Simulation summary

cubic Y4O (space group Pm-3m) by r²SCAN => ε1 at 633 nm -0.66, optical dielectric constant (imaginary part, 633 nm) 14
RaSrAs6 (space group Cm) by r²SCAN+rVV10 => ε1 at 633 nm 14, optical dielectric constant (imaginary part, 633 nm) 6.0
orthorhombic BaCu2Zn5 (space group Immm) by r²SCAN => ε1 at 633 nm -18, optical dielectric constant (imaginary part, 633 nm) 16
cubic TiNiZn2 (space group F-43m) by r²SCAN => ε1 at 633 nm 2.8, optical dielectric constant (imaginary part, 633 nm) 17
orthorhombic Ti2MoAu2 (space group Cmmm) by r²SCAN => ε1 at 633 nm 6.4, optical dielectric constant (imaginary part, 633 nm) 33
orthorhombic Ca2Ag2Al (space group Immm) by r²SCAN => ε1 at 633 nm -13, optical dielectric constant (imaginary part, 633 nm) 9.7
Ag5In6 (space group C2/m) by r²SCAN => ε1 at 633 nm -27, optical dielectric constant (imaginary part, 633 nm) 13
cubic K6Hg2O (space group Fm-3m) by r²SCAN => ε1 at 633 nm -3.2, optical dielectric constant (imaginary part, 633 nm) 1.5